AuPtW (P4/nmm) / r2SCAN+SOC / calculated band gap 0.0 eV
Al2SiTe (I-42d), Zn substituting for Al, 1 in 16 / GGA-PBEsol / calculated width of the largest electronic gap close to EF 0.795 eV / calculated energy gap between occupied and unoccupied states 0.000 eV
ZrIrNi (P21/m) / GGA-PBEsol / DOS within ~0.4 eV of EF 0.765 states/eV per atom
ordered Mg₀.₃₇₅Cd₀.₆₂₅Te (Pm), neutral Mg vacancy (V_Mg) (site 3 of 3), 32-atom simulation cell, with respect to the elemental phases / SevenNet-0 (machine-learned potential) / E_f 2.3 eV
Al₃RhRu₂ (P4/mmm), neutral Al vacancy (V_Al) (next to 8 Ru), 24-atom simulation cell, with respect to the elemental phases / r2SCAN+SOC / E_f 4.9 eV
Y₂K₄Sb₂Se₇I (Cm), far configuration / GGA-PBEsol / calculated width of the largest electronic gap close to EF 0.848 eV / calculated energy gap between occupied and unoccupied states 0.848 eV
Al₅Pd₂Zr (I4/mmm), (100)-oriented surface, film thickness 10.2 Å / optB88-vdW / WF 4.3 eV
Zn₅Co₂La (Immm), (010)-oriented surface, film thickness 3.6 Å / HSE06 hybrid DFT (remark: doubtful) / DOS within ~0.2 eV of EF 0.515 states/eV per atom